Simulation summary

r²SCAN+rVV10 predicts that trigonal CuGeI3 in P3m1, No. 156 has a volume of 32.0 Å³/atom.
r²SCAN+rVV10 gives IrCuAs4 in P2/m a volume of 17.8 Å³/atom.